According to DFT (r2SCAN), Ba1 Cl2 Eu1 H2 in Imma has an average electron effective mass of 0.59 m_0.
At the DFT (PBEsol) level, MoBiO4 in Pnc2 shows an electron spin polarization in an energy window around EF of 38.84 % and a largest on-site spin moment of 0.504 μ_B.